Al2 Ca2 Cu15 [No. 166] by DFT (r2SCAN) → DOS at EF 0.38 per eV per atom
Ca2MnVO6 [P-1] by r²SCAN+U → DOS at EF 0.016 per eV per atom
Ag1 Au2 In2 Mg1 Y3 [No. 38] by DFT (r2SCAN) → DOS at EF 0.49 per eV per atom
Ge2 La3 Pd1 [No. 62] by DFT (r2SCAN) → DOS at EF 0.37 per eV per atom